Calculations on the (11-20) surface of Ca2NCl (P-3m1) (7.2 Å film) with GGA-PBEsol yield a surface energy σ of 1.0 J/m^2. With GGA-PBEsol, we obtain for the (110) surface of CdO (Fm-3m) (6.6 Å film) a surface energy σ of 1.3 J/m^2. Experimentally, CdO (Fm-3m) has a mean surface energy of 0.5 J/m² (rough surface enthalpy from heat of dissolution of powder, heat of solution calorimetry). With GGA-PBEsol, we obtain for a (110) slab of Hf1 N2 Zr1 (P4/mmm, #123) (4.5-Å-thick slab) a surface energy σ of 1.7 J/m^2. With SevenNet-0 (machine-learned potential), we obtain for a (010) slab of Ni1 Pt1 Si2 (Pmc2_1, #26) (5.9-Å-thick slab) a surface energy σ of 1.6 J/m^2. Calculations on the (11-20) surface of wurtzite AlAs (P63mc) (16.2 Å film) with GGA-PBE yield a surface energy σ of 0.6 J/m^2. Calculations on the (11-20) surface of PbSnSSe (R3m) (8.4 Å film) with vdW-DF-cx (remark: doubtful: it includes the strain energy of another functional's geometry) yield a surface energy σ of 0.5 J/m^2. Calculations on the (10-10) surface of Zr2CN (P-3m1) (11.2 Å film) with PET-MAD-S 1.6 (machine-learned potential) yield a surface energy σ of 2.6 J/m^2. With SevenNet-l3i5 (machine-learned potential), we obtain for a (111) slab of face-centered cubic Rh (19.7-Å-thick slab) a surface energy σ of 1.6 J/m^2. With LDA, we obtain for a (110) slab of CsCl-type AlFe (10.1-Å-thick slab) (remark: doubtful: it includes the strain energy of another functional's geometry) a surface energy σ of 2.6 J/m^2. With r²SCAN, we obtain for the (110) surface of B2 AuZn (Pm-3m) (11.2 Å film) (remark: doubtful: it includes the strain energy of another functional's geometry) a surface energy σ of 0.9 J/m^2. Calculations on a (010) slab of Co1 Si1 Ti1 (Pnma, #62) (7.3-Å-thick slab) with GGA-PBEsol yield a surface energy σ of 2.9 J/m^2. Calculations on the (0001) surface of corundum-type Ti2O3 (R-3c) (7.0 Å film) with LDA (remark: doubtful: it includes the strain energy of another functional's geometry) yield a surface energy σ of 2.1 J/m^2. Calculations on a (110) slab of CsCl-type CsH (Pm-3m, #221) (10.9-Å-thick slab) with r²SCAN (remark: doubtful: it includes the strain energy of another functional's geometry) yield a surface energy σ of 0.2 J/m^2. With r²SCAN, we obtain for a (11-20) slab of Mg1 O2 Zn1 (P3m1, #156) (8.2-Å-thick slab) a surface energy σ of 1.3 J/m^2. Calculations on a (001) slab of Ba1 Si1 (Cmcm, #63) (16.4-Å-thick slab) with rSCAN (remark: doubtful: it includes the strain energy of another functional's geometry) yield a surface energy σ of 0.5 J/m^2. With GGA-PBEsol, we obtain for a (100) slab of Co1 Ni1 Si2 (P2_1, #4) (8.8-Å-thick slab) a surface energy σ of 2.3 J/m^2. With PET-OMat-S (machine-learned potential), we obtain for a (100) slab of Ag2 Cu1 Sn1 (Pmmn, #59) (4.7-Å-thick slab) a surface energy σ of 0.6 J/m^2. With MS2, we obtain for a (110) slab of Al1 Nb1 Ru2 (P4/mmm, #123) (6.5-Å-thick slab) (remark: doubtful: it includes the strain energy of another functional's geometry) a surface energy σ of 2.6 J/m^2. With GGA-PBE, we obtain for a (100) slab of Ca2 Ge1 Pd2 (Fdd2, #43) (9.9-Å-thick slab) (remark: doubtful: it includes the strain energy of another functional's geometry) a surface energy σ of 1.1 J/m^2. Calculations on a (100) slab of Li3 P1 S4 (I-42m, #121) (14.0-Å-thick slab) with GGA-PBE yield a surface energy σ of 0.4 J/m^2. With MACE-MPA-0 (machine-learned potential), we obtain for a (11-20) slab of rhombohedral Sb (R-3m, #166) (10.9-Å-thick slab) a surface energy σ of 0.4 J/m^2. With GGA-PBEsol, we obtain for a (010) slab of As1 Ga3 Sb2 (Imm2, #44) (12.7-Å-thick slab) a surface energy σ of 0.6 J/m^2. Calculations on a (0001) slab of α-quartz SiO2 (P3_221, #154) (9.1-Å-thick slab) with GGA-PBEsol yield a surface energy σ of 2.4 J/m^2. Experimentally, SiO2 (quartz, P3121) has a mean surface energy of 0.78 J/m² (powder). With GGA-PBEsol, we obtain for the (100) surface of InGaAlAs3 (Imm2) (6.2 Å film) a surface energy σ of 0.7 J/m^2. With LDA, we obtain for a (010) slab of Ir1 Si1 Ti1 (Pnma, #62) (3.8-Å-thick slab) (remark: doubtful: it includes the strain energy of another functional's geometry) a surface energy σ of 2.8 J/m^2. With PET-OMat-S (machine-learned potential), we obtain for a (110) slab of Al1 Cu1 (P4/mmm, #123) (6.0-Å-thick slab) a surface energy σ of 1.2 J/m^2. Calculations on a (001) slab of pyrite IrS2 (5.7-Å-thick slab) with PET-MAD-S 1.6 (machine-learned potential) yield a surface energy σ of 0.7 J/m^2. Calculations on a (001) slab of O2 Sr1 Zn1 (Pnma, #62) (16.9-Å-thick slab) with vdW-DF-C09 (remark: doubtful: it includes the strain energy of another functional's geometry) yield a surface energy σ of 1.5 J/m^2. With GGA-PBE, we obtain for a (11-20) slab of Ag1 Co1 (P-6m2, #187) (4.1-Å-thick slab) a surface energy σ of 1.1 J/m^2. Calculations on a (0001) slab of Hf1 S6 Zr2 (P-3m1, #164) (8.7-Å-thick slab) with rVV10 (remark: doubtful: it includes the strain energy of another functional's geometry) yield a surface energy σ of 0.8 J/m^2. With GGA-PBE, we obtain for a (110) slab of Ga2 Sc1 Zr1 (Pmmm, #47) (4.8-Å-thick slab) (remark: doubtful: it includes the strain energy of another functional's geometry) a surface energy σ of 1.3 J/m^2. Calculations on a (11-20) slab of NiAs-type PtBi (P6_3/mmc, #194) (4.3-Å-thick slab) with LDA yield a surface energy σ of 0.6 J/m^2.